Simulation summary

manganese monosilicide (MnSi) (space group No. 221)
functional: r2SCAN meta-GGA
remark: doubtful: it includes the strain energy of another functional's geometry
formation energy: -0.12 eV atom⁻¹
expt.: MnSi (P213): formation enthalpy = -14.48 kcal/mol, or -0.314 eV/atom (298 K)

TiMoSi4 (space group Amm2)
functional: PET-OMat-S (machine-learned potential)
remark: doubtful: it relaxed to a cell whose proportions differ from the given one's by over 8%
formation energy: -0.36 eV atom⁻¹

AuBrPSb (space group No. 156)
functional: PBE+D3(BJ)
formation energy: 0.04 eV atom⁻¹

Ba3Fe2MoO9 (space group P63/mmc)
functional: PBE+U
formation energy: -2.50 eV atom⁻¹